Calculated properties

r²SCAN molecular dynamics predicts that one impact of a neutral 50 eV Ar atom on Si0.5Ge0.5(100)-(2×1), with one Cl on each dimer atom (incident along the normal, aimed at a point 0.1 Å from the middle of the widest gap between the top atoms, on a line that passes 1.85 Å from Ge 1.2 Å below the top and 0.23 Å from Ge 2.5 Å below the top, slab at 0 K) (remark: not checked against measurements; the slab is thin for this impact; one trajectory, not a mean) has a kinetic energy retained by the reflected argon of 3.36 eV, an E$_{out}$/E$_{in}$ for reflected Ar of 6.7 %, an exit angle of the scattered Ar from the surface normal of 10 deg and a lab-frame scattering angle of reflected Ar w.r.t. its incident direction of 170 deg. rev-vdW-DF2//r²SCAN+rVV10 gives ClF$_3$ on fluorinated monoclinic ZrO$_2$($\bar{1}$11) with 18.0 F/nm² (coverage 0.75 per nm², intact) (remark: not checked against measurements; partly dissociated, with a bond stretched by over 18%; the surface is metastable, as it has a lower form; a bond of the surface opens) an E$_{ads}$ (negative for stable adsorption) of -0.72 eV. rev-vdW-DF2 gives Ru(Me-amd)2 adsorbed on Ru/Si-terminated CsCl-type RuSi(110) (Me-amd: N,N'-dimethylacetamidinate) (remark: this method missed its lab check) a formation energy w.r.t. Ru(s) + CH$_4$(g) + NH$_3$(g) + H$_2$(g) of 7.12 eV. RPBE//rev-vdW-DF2 gives BBB* dissociation to B2* + B* on the IrAl(110) surface exposing both Al and Ir an activation energy (E$_a$) relative to the adsorbed reactant state of 1.11 eV. r²SCAN-D4//PBE0-D3(BJ) gives the gas-phase reaction Fe(CO)4(PEt3) → Fe(CO)4 + PEt3 (remark: this method missed its lab check; a ground state's spin is unsure) a bond dissociation enthalpy at 298 K of 235.2 kJ mol⁻¹. r²SCAN+rVV10 gives wurtzite AlN with Zr on 18.8% of the cation sites and compensating vacancies on 6.25% of the cation sites (stress-free, one quasi-random Al36Zr9N48 cell, lowest unconstrained path found for polarization reversal in 48 formula units) a V‡ per cation site of 22.82 Å^3, a c/a at the transition state of 1.579 and a calculated electronic band gap (at the transition state) of 3.02 eV. scalar-relativistic r²SCAN gives a free pair of neutral fluorine and gold atoms (lowest electronic state found, positive if the Au end is positive) a dipole moment at a separation of 0.25 Å of 1.48 D, a dipole moment at a separation of 0.3 Å of 1.17 D, a dipole moment at a separation of 0.35 Å of 0.60 D, a dipole moment at a separation of 0.4 Å of -0.31 D, a dipole moment at a separation of 0.45 Å of -1.41 D and a dipole moment at a separation of 0.5 Å of -1.22 D. LAK with a full core hole on r²SCAN geometries gives an O atom (neighbours Ga at 1.86 Å (which has 4 O), Zn at 1.90 Å (4 O), Zn at 1.96 Å (4 O), Zn at 2.09 Å (5 O)) in amorphous InGaZnO_x (In/Ga/Zn molar ratio 1/1/4) (defect-free, quenched sample 1, 1 eV broadening, energy scale calibrated to ZnO's measured peak) (remark: not checked against measurements; a learned potential made the glass) a cross section at the 1st of 2 maxima in the O K-edge NEXAFS spectrum of 1.19 Mb and an O K-edge XANES peak height (absolute cross section, 2nd of 2 peaks) of 1.13 Mb. RPBE gives SiH$_2$ adsorbed on the clean Ir(111) surface (coverage 0.98 per nm², reacted: split into SiH (on Ir) and H (on Ir), 1 Si-H bond opened) a d$_{min}$(Si_ads-Ir_surf) of 2.33 Å. PBE0-D3(BJ)//ωB97X-D3(BJ) gives the gas-phase dissociative electron attachment e⁻ + Cu(NEtMe) → Cu + NEtMe⁻ (remark: not checked against measurements) a thermodynamic threshold (T = 0 K) of 1.24 eV. r²SCAN on r²SCAN+rVV10 geometries gives a C atom (bonded to 2 H, O and C) of intact adsorbed EtOH on Al$_2$O$_3$ (amorphous, 7.2 surface F per nm²) (coverage 0.90 per nm²) (remark: one small patch, and a learned potential made the glass; the surface is metastable, as it has a lower form) a C Bader charge (ground state) of 0.39 e, an atoms-in-molecules (AIM) charge on C with the core vacancy present and its charge counted of -0.60 e and a screening electrons gained by the adsorbate with the core hole (Bader count, which overstates charge transfer) of 0.09. ωB97M-V//PBE0-D3(BJ) gives the gas-phase reaction HfCl3(NEt2) → HfHCl3 + EtN=CHMe (remark: not checked against measurements; the saddle lies below the separated products) a single-step enthalpy barrier at 298 K of 167.7 kJ mol⁻¹, a ΔG‡ (298 K, 1 bar), one step of 172 kJ mol⁻¹, a ΔG‡ (500 K, 1 bar), one step of 172 kJ mol⁻¹ and a ΔG‡ (700 K, 1 bar), one step of 173 kJ mol⁻¹. HISS predicts that a-Al$_2$O$_3$/a-SiO$_2$ interface with a nearby oxygen vacancy (1.2 Å into the amorphous Al2O3 from interface 1) (remark: one site in one model; a metastable level in HSE06; the same calculation in HSE06 missed its lab check) has an E$_t$ − E$_v$ (+1/0), a-Al$_2$O$_3$ of 4.18 eV. ωB97M-V/SMD//B3LYP-D4 predicts that the first transition state in the aqueous cleavage of the Si-O bond of Si(OSiH3)2(CH3)-OSiH3 (a cluster model of a low-k organosilicate) by water (helped by ethylenediamine) (3 further explicit waters, etchant at 1 mol/L, associative path; at this point: Si-O forms and H transfer) has a Wiberg bond index of the Si–O bond to the leaving group of 0.65, a charge of the central Si in Knizia's intrinsic atomic orbital scheme of 1.76 e, an intrinsic atomic orbital (IAO) charge of the departing oxygen of -0.99 e and a bond order (Wiberg) of the nascent Si–O bond of 0.42. rev-vdW-DF2//r²SCAN+rVV10 predicts that the reaction SiH2Cl* → SiHCl* + H* (decomposition of an adsorbed fragment; the group's H moves to a surface Si atom that is three or more bonds from its site, and its Si atom bonds to a surface Si atom that is two bonds from its site) at the two atoms of one dimer (Si-SiH2Cl and Si-Cl) on otherwise pristine Si(001)-2×1 surface except for one C atom located just underneath the site (2.36 nm² cell) (remark: r2SCAN+rVV10 missed its lab check on barriers) has an activation barrier of 0.92 eV. scalar-relativistic CCSD(T) predicts that a free pair of neutral carbon and cesium atoms (lowest electronic state found, relative to the separate atoms) (remark: not checked against measurements) has a pair interaction energy at an interatomic distance of 1.6 Å of 4.490 eV, a pair interaction energy at an interatomic distance of 1.8 Å of 1.518 eV, a pair interaction energy at an interatomic distance of 2 Å of 0.065 eV and a pair interaction energy at an interatomic distance of 2.2 Å of -1.175 eV. HSE06 gives an O vacancy binding two H atoms in amorphous In-Ga-Zn-O (In:Ga:Zn = 4:1:1) (mean over sites) (remark: a learned potential made the glass; not checked against measurements) a ΔE per H for filling the vacancy from H$_2$(g), q = +2 (empty) → 0 (filled), E$_F$ = E$_{CBM}$ (negative = favorable) of 0.64 eV. transition-state theory on rev-vdW-DF2//r²SCAN+rVV10 gives SiH2I2 adsorbed on a full inhibitor layer of (dimethylamino)trimethylsilane (bound by SiMe3(NMe2) → SiC5H14N* + ½ H2; 2.0 per nm²), less one molecule per cell, on W (110), bare (1.48 nm² cell) (remark: not checked against measurements; with estimated vibrations) an Arrhenius activation energy of molecular desorption at 400 °C of 3.15 eV, a log10(k$_{des}$/s⁻¹) for molecular desorption at 250 °C of -13.1, a log10(k$_{des}$/s⁻¹) for molecular desorption at 400 °C of -6.3 and a log10(k$_{des}$/s⁻¹) for molecular desorption at 550 °C of -2.0. r²SCAN with spin–orbit coupling + Boltzmann transport with a constant mean free path gives Hf2Co in Fd-3m (r2SCAN structure) (remark: not checked against measurements) a transverse Lorentz-force magnetoresistance Δρ/ρ (mean over three axes, B × MFP = 100 T nm) of 1.9 %, a transverse Lorentz-force magnetoresistance Δρ/ρ (mean over three axes, B × MFP = 1000 T nm) of 47 %, an orbital magnetoresistance with field parallel to current (average of three axes, B times mean free path = 100 T nm) of 0.39 % and an orbital magnetoresistance with field parallel to current (average of three axes, B times mean free path = 1000 T nm) of 4.0 %. ωB97X-D3(BJ) predicts that the precursor complex in the gas-phase ligand metathesis of ScCl$_3$ with AlH(CH$_3$)$_2$ giving ScHCl$_2$ and Al(CH$_3$)$_2$Cl (singlet) has an entropy relative to the separated reactants at 298 K and 1 bar of -177.6 J/(mol K), a scandium–carbon interatomic distance for the additional bond joining the reactants of 2.26 Å, a Sc-C Mayer bond order (extra bond between the reactants) of 0.58 and a Σq_Hirshfeld (atoms of reactant 1) of -0.05 e. optB88-vdW//rev-vdW-DF2 gives an adlayer of CH3C on Al/Ni-terminated NiAl(110) (0.94 nm² cell) (remark: not checked against measurements) an E$_{form}$ per adsorbate (mean, 7.5 nm⁻², reference states CH$_4$(g), H$_2$(g)) of 2.21 eV, an E$_{form}$ per adsorbate (mean, 8.5 nm⁻², reference states CH$_4$(g), H$_2$(g)) of 2.24 eV and an E$_{form}$ per adsorbate (mean, 9.6 nm⁻², reference states CH$_4$(g), H$_2$(g)) of 2.54 eV. transition-state theory on PBE0-D3(BJ) predicts that the gas-phase reaction Ta(vinyl)Cl4 → TaHCl4 + C2H2 (remark: not checked against measurements; the saddle lies below the separated products) has a log10 of the high-pressure-limit unimolecular rate constant k∞ in s⁻¹ at 200 °C of -6.8, a log10 of the high-pressure-limit unimolecular rate constant k∞ in s⁻¹ at 300 °C of -3.3 and a log10 of the high-pressure-limit unimolecular rate constant k∞ in s⁻¹ at 400 °C of -0.8. DD-RSH-CAM predicts that Co on Al's site in GaAl7N8 in Cm (an ordered alloy, on the 2a site with 4 N neighbours at a mean 1.90 Å) (remark: this method missed its lab check on levels) has a photoluminescence linewidth at 300 K for recombination of a conduction-band electron with the defect in charge state 0 of 0.63 eV. HSE06 ΔSCF on r²SCAN+rVV10 geometries gives a B atom (in BCl2; bonded to 2 Cl, and to Si of the surface) of the adsorbed product of the step Si-H* + BCl3 → Si-BCl2* + HCl on hydrogen-passivated Si(100)-2×1 surface with a single H on every dimer atom (coverage 0.85 per nm²) (remark: not checked against measurements; the product may have lower forms; less sure, as electrons probably drifted into a level that the hole pulls down) a B 1s CLS relative to B coordinated to 3 Cl in an isolated BCl$_3$ molecule of -4.01 eV. r²SCAN+rVV10 gives a polar Pca2_1 ZrO$_2$(001) slab between two WSi$_2$(110) electrodes held at the same potential (8 cation planes thick, tetragonal WSi2 strained to fit the film, abrupt single-domain model, polarization counted from cubic fluorite) (remark: not checked against measurements; the electrode is strained by up to 7.2%) a normalized out-of-plane polarization P/P$_{bulk}$ in the middle of the film of 120 %. HSE06 on r²SCAN geometries predicts that an O atom (bonded to 2 In and 1 Ga at 1.83 to 2.20 Å) in amorphous In-Ga-Zn oxide (In:Ga:Zn = 1:2:1) (defect-free, quenched sample 3) (remark: such values missed their lab check; a learned potential made the glass) has a ¹⁷O C_Q of 4.49 MHz. r2SCAN predicts that germanium (space group Fd-3m) substitutionally doped with phosphorus to 6.8×10²⁰ atoms/cm³ (1.56 atomic percent) (periodic array of neutral dopants, at the undoped r2SCAN lattice, no spin-orbit coupling, conduction band edge taken at L) (remark: the same calculation in HSE06 missed its lab check; the sampled k-points may miss some valleys) has an upward shift of the absorption onset energy (pristine host, same electron density, uniform neutralising background) of 0.498 eV, an optical mass m$_{opt}$ with the donors replaced by host atoms and jellium at the same free-electron count of 0.167 m_e and a bare plasma frequency ω$_p$ of the dopant-free host with equally many electrons in jellium of 2.38 eV. HSE06 on r²SCAN+rVV10 geometries gives wz-AlN with a cation-site B concentration of 4.17% ((0001) film at +2% biaxial strain, one quasi-random Al46B2N48 cell, uniform polarization reversal through the layered hexagonal structure) a calculated electronic band gap (at the transition state) of 4.63 eV. r²SCAN with a full core hole predicts that an O atom (neighbours In at 2.06 Å (which has 4 O), In at 2.21 Å (4 O), In at 2.24 Å (5 O); 2.84 Å from the defect) at an O vacancy (charge 0; the missing O was bonded to 3 In; nearest metals In at 1.7 Å, In at 2.0 Å, In at 2.6 Å, In at 3.8 Å and In at 3.8 Å) in amorphous In$_2$O$_3$ (a-In$_2$O$_3$) (remark: such values missed their lab check; a learned potential made the glass; it may ionize in a larger cell) has an O K-edge absorption onset shift relative to the same atom without the defect of -0.80 eV and an O K-edge XANES centroid shift (same atom, with defect minus without) of 0.07 eV. r²SCAN+rVV10//rev-vdW-DF2 gives the reaction CH3C(CH)NC(CH3)(O)O* → CH3C(CH)NC(CH3)O* + O* on Cu(111) (remark: not checked against measurements) a reaction energy with each species adsorbed separately of -0.71 eV. r²SCAN ΔSCF on r²SCAN+rVV10 geometries gives a C atom (bonded to H, 2 C and Zr; one of 5 alike) of intact adsorbed ZrCp(NMe2)3 on a-Si$_3$N$_4$ with 4.3 NH$_2$ sites and 4.3 NH sites per nm² of surface (coverage 0.86 per nm²) (remark: not checked against measurements; one small patch, and a learned potential made the glass; the surface is metastable, as it has a lower form; partly dissociated, with a bond stretched by over 18%; a bond of the surface opens) a core-level C 1s binding-energy shift (relative to C bonded to H, 2 C and Zr in gaseous ZrCp(NMe2)3) of -0.31 eV, an initial-state part of the C 1s shift (relative to C bonded to H, 2 C and Zr in gaseous ZrCp(NMe2)3) of 0.51 eV and a final-state (screening) part of the C 1s shift (relative to C bonded to H, 2 C and Zr in gaseous ZrCp(NMe2)3) of -0.82 eV. r²SCAN+rVV10 predicts that the reaction MoO2Cl2 → MoO2Cl* + Cl* at a full inhibitor layer of methanesulfonic acid (bound by MeSO3H → CH3SO3* + ½ H2; 5.9 per nm²), less one molecule per cell, on Mo (110), bare (1.54 nm² cell) (remark: its electronic state is in doubt; the inhibitors move aside, over an unknown barrier; the reference layer relaxed to a lower form) has an atoms-in-molecules (AIM) charge of the reacting Cl atom at the transition state of -0.60 e.